Simulation summary

| crystal | case | method | remark | result |
|---|---|---|---|---|
| C interstitial at the asymmetric Σ75 (3 -4 0)/(2 -11 10) grain boundary in fcc Ir (misorientation 52.2°) | site no. 113 of 160 in order of increasing energy from a machine-learning potential, 0.9 solutes per nm² | r2SCAN + Landauer transport | this method missed its lab check on pure metals' clean boundaries | impurity-induced excess boundary resistance (resistance × area) 0.058 fΩ m²; RA 0.645 fΩ m²; mean probability of electron backscattering into the (3 -4 0) grain for incidence from that grain 56.9 %; mean probability of electron backscattering into the (2 -11 10) grain for incidence from that grain 56.3 %; G/A (Landauer) 0.8784 ×10¹⁵ S/m² |
| Si(100)-2×1 surface saturated with H–Si–Si–OH dimers, all oriented the same way within a row | C atom (in a molecule with no bond to the surface; bonded to H and 2 N) of intact adsorbed imidazole, surface coverage 0.85 nm⁻² | r2SCAN on r2SCAN+rVV10 geometries | the surface is metastable, as it has a lower form | net Bader charge of the carbon atom in the ground state 1.07 e; Bader charge on C in the core-hole state, including the charge of the hole -0.19 e; number of electrons gained by the adsorbate on core-hole formation from Bader analysis, which overestimates the charge transfer 0.10 |
| amorphous In-Ga oxide (In:Ga = 2:1) | O atom (neighbours Ga at 1.81 Å (which has 4 O), In at 2.05 Å (6 O), In at 2.08 Å (6 O); 3.52 Å from the defect) at an O vacancy (charge +2; the missing O was bonded to 2 In and 1 Ga; nearest metals Ga at 1.9 Å, In at 2.5 Å, In at 2.8 Å, In at 3.2 Å and In at 3.6 Å), 1 eV broadening, energy scale calibrated to ZnO's measured peak | r2SCAN with half a core hole | such values missed their lab check; a learned potential made the glass; includes a lasting rearrangement of the glass | onset energy of the oxygen K-edge NEXAFS spectrum at the 0.25 Mb level 532.38 eV; center of gravity of the O K-edge absorption from 528 to 548 eV 539.35 eV; energy position of peak 1 of 2 in the O K-edge X-ray absorption near-edge structure 534.2 eV; photon energy of O K-edge absorption peak 2 of 2 539.4 eV |
| Pbcn Hf0.5Zr0.5O2 (100) slab in vacuum (6 cation layers) | 4.9 × 5.7 × 5.2 Å cell setting, Hf/Zr ordered in alternate layers, substitutional NH on 1 O site(s) per 30 Å² of each surface | one-shot HSE06 on r2SCAN+rVV10 orbitals and geometries | not checked against measurements; it may have no barrier to the lower form; sensitive to the arrangement of H; only metastable; the k-mesh can miss a band edge | mean electron affinity χ of the two faces, referenced to the bulk conduction band minimum 1.15 eV |